NiSr2Ge3 (space group Fmmm) by r2SCAN meta-GGA → formation enthalpy -0.62 eV/atom
Cu2CsCl3 (space group Cmcm) by r2SCAN+rVV10 → formation enthalpy -1.21 eV/atom